{"compound": "ZrCoGe(100) slab", "space_group": "Pnma", "system": "13.0 Å slab", "method": "DFT (PBEsol)", "computed band-gap energy [eV]": 0.00}
{"compound": "zinc monoselenide(010) slab", "space_group": "Pmmn", "system": "6.1 Å slab", "method": "hybrid DFT (HSE06)", "average nearest-neighbor distance [Å]": 2.429, "extent of the slab's atomic coordinates along the surface normal [Å]": 4.137, "minimum distance between any two atoms [Å]": 2.405}